First-principles data

RPBE on r2SCAN geometries predicts that dissolved Cu in titanium(IV) carbide (TiC) [Fm-3m] (element-rich limits at μi = μi(pure element) or where a vacancy formation energy reaches zero, other compounds neglected) (remark: the same calculation in r2SCAN missed its lab check; this route is in doubt) has an equilibrium Ea for Ti-vacancy-assisted diffusion from the ground-state site, Ti-rich of 8.29 eV and an activation energy for Ti-vacancy-mediated diffusion at equilibrium under C-rich conditions, referenced to the most stable site of 6.78 eV.

r2SCAN+rVV10 gives a single N2 molecule on a suspended graphene membrane with one hydrogen-passivated pore (ten atoms of two fused rings removed, 8 edge sites, one H per site) (at the top of the permeation barrier) a COM distance from the sheet midplane of 0.02 Å, a lateral distance of the center of mass from the defect center of 0.01 Å, an acute angle between the molecule's axis and the sheet's normal of 25 degrees, a sum of the net atomic Bader charges in the molecule of -0.01 e, a minimum distance between N of the molecule and H of the sheet of 2.41 Å and a N-N bond length in the molecule of 1.099 Å.